First-principles data

Q: What does WC give for ZrNb₂Mo₃ in P4/mmm, no. 123?
A: The theoretical band gap Eg is 0.00 eV.